Computed values

At the PBEsol level, Zr3MoW2Si3 [Amm2] shows a Debye temperature derived from elastic moduli of 422.8 K. According to PBEsol, AuBiS2 [R-3m] has a Debye temperature derived from elastic moduli of 125.9 K. At the HSE06 level, MgAuPd2 [P4/mmm] shows a Debye temperature derived from elastic moduli of 275.3 K. According to PBEsol+U+D4, CaCu2SiO4 [I-42m] (remark: doubtful: it relaxed to a cell whose proportions differ from the given one's by over 8%) has a Debye temperature derived from elastic moduli of 376.4 K. According to PET-OMat-S (machine-learned potential), AlB5P5As [Pm] has a Debye temperature derived from elastic moduli of 758.5 K. According to r2SCAN, MgSc2Sn [P4/mmm] has a Debye temperature derived from elastic moduli of 362.0 K. At the PBEsol level, Ba3STe2 [I4/mmm] shows a Debye temperature derived from elastic moduli of 194.2 K. At the PBEsol level, Na3RbAg2Bi2 [Pm] shows a Debye temperature derived from elastic moduli of 139.5 K. According to PBEsol, BaInPdCd [R3m] has a Debye temperature derived from elastic moduli of 181.5 K. At the r2SCAN level, In4GaSb5 [R3m] shows a Debye temperature derived from elastic moduli of 210.8 K. According to PET-OMat-S+D3(BJ) (machine-learned potential), ScAgSe2 [C2/m] has a Debye temperature derived from elastic moduli of 209.9 K. At the PET-MAD-S 1.6 (machine-learned potential) level, Ga3Al3P4Sb2 [Pmm2] shows a Debye temperature derived from elastic moduli of 369.4 K. According to PBEsol, YScAu2O6 [P2/m] has a Debye temperature derived from elastic moduli of 332.2 K. According to PBEsol, Nb3Mo5 [Amm2] has a Debye temperature derived from elastic moduli of 418.1 K. At the r2SCAN level, Sr3Ag2Cd2P4 [P-3m1] shows a Debye temperature derived from elastic moduli of 309.9 K. At the PBEsol level, Na2MgZnAs2 [P-4m2] shows a Debye temperature derived from elastic moduli of 298.2 K. According to PBEsol, AlCdInO4 [R3m] has a Debye temperature derived from elastic moduli of 361.1 K. According to GFN1-xTB (tight binding), InGa5P6 [Pmm2] has a Debye temperature derived from elastic moduli of 359.9 K. At the SevenNet-l3i5 (machine-learned potential) level, Mn2Fe2In3Ga [Fmmm] (remark: not the ground state; doubtful: it relaxed to a cell whose proportions differ from the given one's by over 8%) shows a Debye temperature derived from elastic moduli of 244.0 K. According to PBEsol, ZnGa4As4S [R3m] has a Debye temperature derived from elastic moduli of 336.2 K. According to r2SCAN, Mg2Hg2S3Te [Cmmm] has a Debye temperature derived from elastic moduli of 255.9 K. At the PBEsol level, SrCaIr2Fe2Si4 [C222] shows a Debye temperature derived from elastic moduli of 419.9 K. According to PBEsol, PbSi5C6 [P31m] has a Debye temperature derived from elastic moduli of 804.0 K. According to PBEsol, HfTaSi [Ima2] has a Debye temperature derived from elastic moduli of 400.6 K.